Computed values

* amorphous In-Ga-Zn oxide (In:Ga:Zn = 1:2:1), O atom (bonded to 2 Ga and 1 Zn; 3.81 Å from the defect) at an O vacancy holding two H (charge 0; as two H on metals; the missing O was bonded to 3 In; nearest metals In at 2.1 Å, In at 2.1 Å, In at 2.1 Å, Ga at 3.2 Å and Zn at 3.7 Å): HSE06 on r2SCAN geometries (remark: such values missed their lab check; a learned potential made the glass) ¹⁷O C_Q 5.72 MHz
* bare RuAl(110) surface, surface Ru atom (bonded to 6 Al and 4 Ru, and to N of the adsorbate; 0.2 Å above the adsorbate-free surface's top heavy atom) beside reacted N2O (split into N2 (on Ru) and O (on Al and Ru)), coverage 1.00 per nm²: PBEsol ΔSCF on r2SCAN+rVV10 geometries (remark: its lab check passed, but had no case like this; its calibration, in a metal, may not carry over; other products may be lower) Ru 3d5/2 XPS peak position on a Fermi-referenced binding-energy scale calibrated with one measured line 279.12 eV
* gas-phase reaction HfCpCl3 + Si(NH2)4 → Hf(NHSi(NH2)3)CpCl2 + HCl, second reactant: a molecular model of an amino group; surface modeled: silicon nitride: r2SCAN-D4//ωB97X-D3(BJ) (remark: not checked against measurements; the saddle lies below the separated products; another of the model's groups binds in the highest saddle, which may lie too low) activation enthalpy at 298 K relative to the separated reactants on the singlet surface -7.2 kJ mol⁻¹
* 4H-SiC (space group P6₃mc, hexagonal), B–O defect pair (B_Si–Oᵢ), 4H polytype, charge 0, spin 1/2, on the hexagonal site of Si, about C1 symmetry, nucleus: Si with 4 C at 1.86 to 1.91 Å, 1.86 Å from the atom with the most spin: PBEsol on HSE06 geometries integrated spin magnetization in the atom's Voronoi volume 0.000 electrons